Simulation summary

The etch step (*Si)SiF3 + Cl2(g) → *SiCl + SiClF3(g) (Cl2 breaking the last Si-Si back bond; once the site has reacted with 2 F2) on F/Si(100)-(2×1) with F-Si-Si-F dimers (1.18 nm² supercell) was studied in r2SCAN+rVV10 (remark: may include the relief of strain in an etched pit), where its zero-point energy correction to the reaction energy from separated reactants to separated products equals 0.02 eV. Within r2SCAN+rVV10, the reaction Si-N + HF → Si-F + H-N of one molecule with one Si-N bond in amorphous SiOCN with 11% H (modelled as Si40O40N18C10H14) (at one 1.77 Å bond picked as typical, with the attacked Si bonded to 1 O, 2 N and 1 C, and the leaving N to 3 Si at angles of 107° and 122° to the bond) (remark: the glass is a bond-switching model; the molecule splits at another bond first; the attacked bond doesn't fully break) is found to have a ZPE correction to the reaction energy (from the gas-phase molecule and pristine glass) of 0.14 eV. The etch step (*N)2(*NH)SiF + CH2F2(g) → (*N)2SiF2 + *NH(CH2F) (CH2F2 breaking the Si-N back bond (to *NH)) on β-phase Si$_{3}$N$_{4}$(0001) with mixed surface termination, 6.0 NH$_{2}$ plus 6.0 NH per nm² (surface unit cell of 1.50 nm²) was studied in r2SCAN+rVV10 (remark: other bonds change too), where its ΔZPE of reaction (separated reactants → product) equals 0.07 eV. The reaction O-AlMe(OiPr)* + O3 → O-Al(OiPr)(OOOMe)* (oxidant's insertion; following O-H* + AlMe2(OiPr) → O-AlMe(OiPr)* + CH4; the grafted Al is bonded to one O and one OH of the surface) on hydroxyl-terminated α-Al$_{2}$O$_{3}$(0001), 15.3 bridging OH per nm² (surface cell area 1.37 nm²) was studied in r2SCAN+rVV10, where its ΔZPE of reaction (separated reactants → product) equals 0.18 eV. Within r2SCAN+rVV10, the reaction GeH3* → GeH2* + H* (decomposition of an adsorbed fragment; the group's H moves to a surface Ge atom that is three or more bonds from its site, and its Ge atom bonds to a surface Ge atom that is two bonds from its site) at the two atoms of one dimer (Ge-GeH3 and Ge-H) on Ge monolayer on Si(001)-(2×1), bare except at the reaction site (surface cell area 2.36 nm²) (remark: a state with two lone dangling bonds may have a lower, spin-polarized form) is found to have a ZPE correction to the reaction energy of 0.00 eV. Within r2SCAN+rVV10, the etch step HBr(g) → Br (on 3 Y) + H (on 1 O) (HBr splitting its H-Br bond, starting over Y and O) on bare bixbyite Y2O3(111) (1.94 nm² cell) is found to have a ΔZPE of reaction, from isolated reactants to product of 0.14 eV. Within r2SCAN+rVV10, the etch step *IrCl3 + *Cl → IrCl4(g) (the Ir is an adatom, and takes Cl from the terrace) on Ir(111) with 1.0 Cl/nm² on the terrace (surface unit cell of 1.02 nm²) (remark: the open-shell product is less sure) is found to have a zero-point vibrational energy correction to the reaction energy, final state the separated products of -0.02 eV. The reaction Si-Si + NH3 → Si-NH2 + H-Si of one molecule with one Si-Si bond in SiOₓ glass (x = 1.5, simulated as Si$_{44}$O$_{66}$) (attack at Si bearing 2 O and 2 Si, leaving Si bearing 2 O and 2 Si at 101°, 105° and 125° to the reacting bond, one 2.42 Å bond chosen for low transition-state energy) was studied in r2SCAN+rVV10 (remark: the glass is a bond-switching model), where its ZPE correction to the reaction energy (from the gas-phase molecule and pristine glass) equals 0.05 eV. Within r2SCAN+rVV10, the reaction O-Hf(OMe)3* → O-HfH(OMe)2* + H2C=O (β-hydride elimination; following O-H* + Hf(OMe)4 → O-Hf(OMe)3* + MeOH; the grafted Hf is bonded to one O and one OH of the surface) on α-cristobalite SiO2(101) with 4.9 single silanols per nm² (1.63 nm² cell) is found to have a change in zero-point energy on reaction to the separated products of -0.24 eV. Within r2SCAN+rVV10, the reaction Hf-O + CH3OH → Hf-OCH3 + H-O of one molecule with one Hf-O bond in HfO$_{2}$ with an amorphous structure (one bond selected for low E$_{TS}$, r = 1.92 Å, CN(attacked Hf) = 7 O, CN(leaving O) = 2 Hf, θ(Hf–O–Hf) = 113°) (remark: a learned potential made the glass; other bonds change too; the molecule falls apart with no barrier; the attacked bond doesn't fully break) is found to have a ZPE correction to the reaction energy (from the gas-phase molecule and pristine glass) of 0.14 eV. Within r2SCAN+rVV10, the etch step ClF3(g) → ClF (on 3 Re) + F (on 1 Re) + F (on 3 Re) (ClF3 breaking its Cl-F bond) on clean Re(0001) (surface unit cell of 1.05 nm²) is found to have a ΔZPE of reaction (separated reactants → product) of -0.03 eV. The reaction Cl* + H* → HCl(g) (recombinative desorption) at neighbouring atoms of two dimers in one row (Ge-Cl and Ge-H) on otherwise clean Si$_{0.75}$Ge$_{0.25}$(001)-2×1 with its in-plane lattice constant fixed to that of Si (strain −1.0%) (surface cell area 2.36 nm²) was studied in r2SCAN+rVV10 (remark: one random arrangement of the alloy), where its change in zero-point energy on reaction to the separated products equals -0.06 eV.